Calculated properties

We ran PBEsol on K4LiI5 in R-3m and found that its V/N is 39.2 Å³/atom.
We ran PBEsol on Ge8SSe6Te in Cmmm and found that its V/N is 21.7 Å³/atom.
We ran WC on Rb3KI4 in Cmmm and found that its V/N is 47.6 Å³/atom.
We ran r2SCAN+rVV10 on Cu2Ga2Se3S in C2 (external pressure of 1 GPa) and found that its V/N is 20.4 Å³/atom.